## amorphous SiO2 with 4.1 OH per nm², N atom (in C3H8HfN; bonded to 2 C and Hf) of the adsorbed product of the step O-H* + (O)2Hf(NEtMe)2* → (O)3Hf(NEtMe)* + HNEtMe (earlier: Hf(NEtMe)4 binds at O-H and loses NEtMe as HNEtMe, then the grafted group loses NEtMe as HNEtMe to another O-H), coverage 0.69 per nm²
r2SCAN ΔSCF on r2SCAN+rVV10 geometries results
remark: not checked against measurements; one small patch, and a learned potential made the glass; the surface is metastable, as it has a lower form; the product may have lower forms
core-level N 1s binding-energy shift (relative to N bonded to 2 C and Hf in gaseous Hf(NEtMe)4): 0.92 eV
initial-state part of the N 1s shift (relative to N bonded to 2 C and Hf in gaseous Hf(NEtMe)4): 1.34 eV
final-state (screening) part of the N 1s shift (relative to N bonded to 2 C and Hf in gaseous Hf(NEtMe)4): -0.42 eV